DFT results

[r²SCAN] B2 ScZn (Pm-3m), (110) surface, 11.7 Å film: surface energy γ = 1.44 J/m^2
[r²SCAN] MnFe3Co, (010)-oriented slab, ~8 Å thick, indexed on the ordered crystal's axes, outermost Mn replaced by Pt: total magnetic moment per atom = 2.43 μB/atom
[SOGGA] GaAl2BAs4 (R3m), neutral As-on-Al antisite (site 2 of 2), 32-atom cell, from the pure elements (remark: doubtful): E_f = 1.98 eV
[HSE06] CaSiN2 (I-42d), (110) surface, 5.5 Å film: theoretical Eg = 3.37 eV; vs observed: bulk CaSiN2 (orthorhombic, Pbca): optical gap = 4.16 eV (powder, diffuse reflection spectrum)
[HSE12s] Au2Al (Fmmm): density of states within about 0.4 eV of the Fermi energy = 0.203 states/eV per atom
[HISS] Gd2O3 (Ia-3): theoretical widest DOS gap near the Fermi level EF = 5.737 eV, theoretical HOMO-LUMO gap = 5.737 eV, largest local spin magnetic moment μ_spin = 6.934 μ_B; vs observed: band gap = 5.3 eV (bixbyite)
[B3LYP] Cu4ZnCdSi2S4Se4 (P1) (remark: doubtful: it includes the strain energy of another functional's geometry): E_mix (ref. Cu2ZnSiS2Se2 and Cu2CdSiS2Se2, both C2) = 4.742 meV atom⁻¹
[PBEsol] TaP (I41md), neutral P interstitial, 36-atom cell, P-rich (remark: doubtful): E_f = 3.86 eV